Au3NbTe4 (P-43m), temperature: 300, bands: hse06, doping: 19
functional: Boltzmann transport at a constant relaxation time (r²SCAN's bands fitted to HSE06's, with spin-orbit coupling)
Seebeck coefficient at 300 K and a hole concentration of 10¹⁹ cm⁻³ in the constant relaxation time approximation: 224 uV/K
hole conductivity effective mass at 300 K and a carrier concentration of 10¹⁹ cm⁻³: 0.36 m_e
hole Fermi-surface complexity factor (carrier density 10¹⁹ cm⁻³, T = 300 K): 1.9
power factor S²σ at optimal hole doping at 300 K for a relaxation time of 10 fs: 4.7 μW/(cm K²)
(S²σ)_max for hole doping along the highest-PF axis (CRTA, τ = 10 fs, T = 300 K): 4.7 μW/(cm K²)
thermoelectric power factor (PF) anisotropy ratio, best/worst axis, with hole doping optimised for the best axis (T = 300 K): 1.0

YHPo (P-6m2), temperature: 300, bands: hse06, doping: 19
functional: Boltzmann transport at a constant relaxation time (r²SCAN's bands fitted to HSE06's, without spin-orbit coupling)
Seebeck coefficient at 300 K and a hole concentration of 10¹⁹ cm⁻³ in the constant relaxation time approximation: 157 uV/K
hole conductivity effective mass at 300 K and a carrier concentration of 10¹⁹ cm⁻³: 0.26 m_e
hole Fermi-surface complexity factor (carrier density 10¹⁹ cm⁻³, T = 300 K): 1.2
power factor S²σ at optimal hole doping at 300 K for a relaxation time of 10 fs: 2.8 μW/(cm K²)
(S²σ)_max for hole doping along the highest-PF axis (CRTA, τ = 10 fs, T = 300 K): 3.8 μW/(cm K²)
thermoelectric power factor (PF) anisotropy ratio, best/worst axis, with hole doping optimised for the best axis (T = 300 K): 4.3